Simulation summary

Sr₂Ir₂Cu (space group Immm, #71) by r2SCAN -> absorption of a small sphere in water (400 to 700 nm) 14 μm²/μm³, absorption of a small sphere in water (700 to 1350 nm) 4.8 μm²/μm³
AuSn2 (space group R-3m) by r2SCAN -> absorption of a small sphere in water (400 to 700 nm) 14 μm²/μm³, absorption of a small sphere in water (700 to 1350 nm) 3.0 μm²/μm³
LaMg2CuAu4 (space group R-3m) by r2SCAN -> absorption of a small sphere in water (400 to 700 nm) 20 μm²/μm³, absorption of a small sphere in water (700 to 1350 nm) 3.7 μm²/μm³
ScFeCoP₂ (space group I4̄m2, #119) by r2SCAN -> absorption of a small sphere in water (400 to 700 nm) 15 μm²/μm³, absorption of a small sphere in water (700 to 1350 nm) 6.4 μm²/μm³